Simulation summary

[r2SCAN+rVV10] initially bare Nb(110), after adsorbing 13.0 S per nm², 0.92 nm² cell (remark: a rebuilt layer, which a real surface needn't reach; from a provisional projection): mean ICOHP of the intact back bonds to Nb before the modification (surface Nb bonded to 1 S of the added atoms) = -1.90 eV, mean ICOHP of the intact back bonds to Nb after the modification (surface Nb bonded to 1 S of the added atoms) = -1.72 eV